CGe₄Si₅ (010) surface in Cm, 3.7 Å film by HSE06 -> ionization potential 5.47 eV